Computed values

At the DFT-r2SCAN level, Sr3NiC4 in C2/m shows an intraband plasma frequency of 2.61 eV, a square root of the mean-square Fermi velocity of 3.62 ×10⁵ m/s, a resistivity–mean free path product (ρλ) of 28.4 ×10⁻¹⁶ Ω m², a minimum plasma energy ħω_p of 1.87 eV, an ωp,max of 2.96 eV and a ρ0λ along the best axis of 20.8 ×10⁻¹⁶ Ω m². At the DFT-r2SCAN level, BaPt2Ga3 in Cmcm shows an interband ε2 at 3 eV of 10 and an interband ε2 at 5 eV of 7.1. At the DFT-r2SCAN level, Sr2CaRh3O8 in R3m shows a number of electrons in occupied 4d states per Rh atom of 7.2, an occupied Rh 4d band center relative to the valence band maximum of -2.76 eV, a number of electrons in occupied 2p states per O atom of 5.0 and an occupied O 2p band center relative to the valence band maximum of -3.94 eV. According to DFT-r2SCAN, Sr3Ni4Ge4 in I-43m has a 11 component of the elastic stiffness tensor in Voigt notation of 155 GPa, a 12 component of the elastic stiffness tensor in Voigt notation of 47.5 GPa and a 44 component of the elastic stiffness tensor in Voigt notation of 47.7 GPa. At the DFT-r2SCAN level, Ag2Au3Zn2 in C2/m shows a R at λ = 450 nm of 61 %, a R at λ = 550 nm of 77 %, a R at λ = 633 nm of 86 % and a R at λ = 650 nm of 87 %. At the r2SCAN shifted to the HSE06 gap level, Ca(O2)Br in C2/m shows a threshold energy for direct absorption of 10 per micrometer of 1.97 eV and an ideal solar cell efficiency η (thickness L = 0.5 μm, direct absorption) of 20.6 %. At the r2SCAN+U level, Cs2Cu2IrO6 in R-3m shows an EFG tensor eigenvalue Vzz for Cs of 2.33 ×10²¹ V/m², an asymmetry parameter of the electric field gradient at Cs of 0.00, an absolute value of the nuclear quadrupole coupling constant of cesium of 0.194 MHz, a highest pure quadrupole resonance frequency of cesium of 0.041 MHz, an EFG tensor eigenvalue Vzz for Cu of 4.24 ×10²¹ V/m² and an asymmetry parameter of the electric field gradient at Cu of 0.00. According to DFT-r2SCAN, La2NbIr3Ge4 in P-4m2 has a ρλ along the worst axis of 29.5 ×10⁻¹⁶ Ω m². According to r2SCAN+U, CuCd2(PO4)2 in P-1 has a calculated energy band gap of 2.4 eV. At the DFT-r2SCAN level, RbNa2Cu3As2 in R-3m shows a shear modulus of 19.2 GPa, a Young's modulus E of 47.2 GPa, a Poisson's ratio ν of 0.23, a ρ_calc of 4.54 g/cc, a bulk modulus B of 27.2 GPa and an elastic anisotropy (universal index) of 2.0. At the DFT-r2SCAN level, HfMo2Be9 in R-3m shows an absorption cross section per unit volume of a small sphere in water from 400 to 700 nm of 11 μm²/μm³ and an absorption cross section per unit volume of a small sphere in water from 700 to 1350 nm of 3.3 μm²/μm³. At the DFT-r2SCAN level, Ti3NiRh2GaAl2 in Amm2 shows a ρλ along the worst axis of 227 ×10⁻¹⁶ Ω m².